With r2SCAN+rVV10, we obtain for the reaction Mo(PhEt)2 → Mo(PhEt)* + PhEt (Mo(PhEt)2 = bis(ethylbenzene)molybdenum) on β-Si3N4(0001) surface terminated with 6.0 OH nm⁻² and 6.0 NH nm⁻² (1.50 nm² surface unit cell) (remark: this method missed its lab check on barriers; a higher saddle may lie on the way; a lower path may exist; the slab has a lower form) an activation barrier from the adsorbed state of 2.20 eV and a TS energy relative to separated reactants of 1.27 eV.
Calculations on the reaction Mo(PhEt)2 → C16H19Mo* + H* (by C-H scission, on the surface's metal atoms; Mo(PhEt)2 = bis(ethylbenzene)molybdenum) on bare cubic TaN(100), distorted (1.54 nm² cell) with RPBE//r2SCAN+rVV10 (remark: r2SCAN+rVV10 missed its lab check on barriers; a higher saddle may lie on the way; a structure isn't fully relaxed; its electronic state is in doubt; the adsorbed molecule has a nearly broken bond; the ideal slab's distortion is peculiar to this cell) yield an activation barrier from the adsorbed state of 0.65 eV.
Calculations on the reaction Co(C5H5)* + H2 → CoH* + CpH on TiN(111), with a full layer of O in the places of the next N, and H on one O in three, carrying the product of O-H* + CoCp2 → O-Co(C5H5)* + CpH (0.93 nm² surface unit cell) with RPBE//r2SCAN+rVV10 (remark: not checked against measurements; the precursor's own reaction is doubtful; the reference surface isn't in its lowest form) yield an activation barrier from the adsorbed state of 0.69 eV, a TS energy relative to separated reactants of 0.68 eV, a largest Ea from a path minimum of 0.64 eV, a reaction energy from the separated reactants to the adsorbed products of 0.30 eV, an energy of the separated products relative to the separated reactants of 1.19 eV and a reaction energy including product desorption, relative to the separated reactants, with the surface annealed of 1.01 eV.
Calculations on the reaction Ge-H* + MoOCl4 → Ge-Cl* + MoHOCl3 on Si0.5Ge0.5(100)-(2×1), with one H on each dimer atom (1.22 nm² cell) with r2SCAN+rVV10 (remark: this method missed its lab check on barriers; an electron probably moves on adsorption; one random arrangement of the alloy) yield an activation barrier from the adsorbed state of 0.88 eV.